alpha-PbO2-type SnO2 (Pbcn), W substituting for Sn, 1 in 8; r2SCAN+D3(BJ) (remark: doubtful: differences from other cells or methods may come from unequal k-meshes, smearings or other settings); maximum local spin moment 0.994 μ_B
Mg₃Zn₃B₂N₆ (I4mm, #107); LDA (remark: doubtful: it includes the strain energy of another functional's geometry); enthalpy of formation -0.64 eV/atom
Sc₅Pt₄Ga (P4/mmm, #123); PBEsol; compression modulus 129 GPa
Ir₆Rh₆TiAl₃ (Fmm2, #42); PBEsol; average DOS within approximately ±0.4 eV of the Fermi level 0.889 states/eV per atom; shear modulus (VRH average) 118.9 GPa; aggregate Young's modulus Y (VRH) 312.2 GPa; largest normal-mode wavenumber at the simulation cell's Brillouin-zone center 297.3 cm⁻¹; enthalpy of mixing ΔH_mix from the Pmmm end members Ir₃Rh₃Al₂ and Ir₃Rh₃Ti₂ -9.547 meV/atom; isotropic Poisson ratio (VRH) 0.313
BaBi₂O₄ (R3̄m, #166), sheet, N = 2 layers; PBEsol; VBM depth below vacuum 4.42 eV
ZrNbCGe(112̄0) surface (P3̄m1, #164), film 4.9 angstroms in thickness; PBEsol; workfunction 3.48 eV
Mn₄PSbAs₂ (Cm, #8); MACE-MPA-0 (machine-learned potential); enthalpy of formation -0.26 eV/atom
Fe₂PtAl₃ (P4/mmm, #123), neutral point defect V_Al (14-fold site), calculated in a cell of 24 atoms; LDA (remark: doubtful); total spin moment per cell 5.765 μ_B
BaPt₃ (R3̄m, #166), point defect La_Ba, substitution level 1/8; PBEsol; average DOS within approximately ±0.4 eV of the Fermi level 0.493 states/eV per atom
Ta₂Ru (Cmcm, #63), neutral point defect Ta_Ru, supercell of 36 atoms, under ruthenium-rich conditions; r²SCAN; formation enthalpy 0.56 eV
Mg₃MnO₄(100) surface (I4/mmm, #139), film 6.4 angstroms in thickness; r²SCAN (remark: not the ground state); E_vac − E_CBM 1.83 eV
CaCu4Zn2 (I4/mmm), (101) surface, 3.9 Å film; HSE12s (remark: doubtful); workfunction 4.12 eV